Calculated properties

chalcopyrite CuAlS$_2$, ε = +3% along [001], all other strain components zero / DFT (PBEsol) / softest optical mode frequency at q = 0 (negative if unstable): 83.69 cm^-1 / mean high-frequency relative permittivity: 6.932 / mean long-wavelength refractive index: 2.633 / Δn (n$_e$ − n$_o$): 0.021 [lab value: unstrained CuAlS2 (chalcopyrite, I-42d): refractive index 2.4]